melt-quenched amorphous InGaZnO$_4$ (quench rate 3 K/ps), O atom (bonded to 1 In, 1 Ga and 2 Zn; 3.96 Å from the defect) at interstitial H (charge -1; as H on metal; nearest metals Zn at 1.7 Å, In at 2.0 Å, Ga at 2.4 Å, Zn at 3.0 Å and Ga at 3.1 Å); DFT (r2SCAN) (remark: not checked against measurements; a learned potential made the glass; usually not the lowest form at this charge; without the cell's charged background, about 0.2 eV higher per unit of positive charge; with the core hole its sign may differ); O 1s BE shift (initial state only) vs. mean O BE of the defect-free film -0.17 eV; initial-state ΔBE(O 1s) vs. the same atom without the defect -0.16 eV